[DFT-HSE06] hydrogen interstitial close to the amorphous HfO2/amorphous In2O3 interface, z = 3.0 Å into a-HfO2 (z = 0 at interface 2), nearest bonded atoms 1 O at q = +1 and 3 Hf at q = -1 (remark: one site in one model; shallow levels aren't counted): most stable charge state over the full EF range of the a-In2O3 bandgap = 1 e
[optB88-vdW//r2SCAN+rVV10] clean C54-TiSi2(001) surface, reaction Hf(NMe2)4 → C8H23HfN4* + H* (by C-H scission; Hf(NMe2)4 = tetrakis(dimethylamido)hafnium) at a full inhibitor layer of 3-hexyne (bound by hexyne → C6H9* + H*; 2.6 per nm²), less one molecule per cell,, 1.57 nm² surface unit cell (remark: not checked against measurements; from a constrained structure, not a true saddle; the slab has a lower form): TS energy relative to separated reactants = -0.70 eV, reaction barrier from the adsorbed state = 1.19 eV, ΔETS, inhibited minus uninhibited surface, each at its best site = 1.60 eV
[DFT-PBEsol] fcc Pt, substitutional Hf impurity (HfPt) (remark: this method missed its lab check): relaxation volume = 3.5 Å^3, dE_f/dε for biaxial strain in the (111) plane, tension positive = -49 meV/%, ∂E_form/∂ε for [100] uniaxial loading with free lateral relaxation, tensile strain positive = -11 meV/%
[optB88-vdW//rev-vdW-DF2] NH2(ads) on NiSi(111), mixed Ni–Si termination, 1.16 nm² surface supercell (remark: not checked against measurements; the surface itself rearranges): average formation energy per adsorbate at a coverage of 12.1 nm⁻², relative to gas-phase NH3 and H2 = -0.44 eV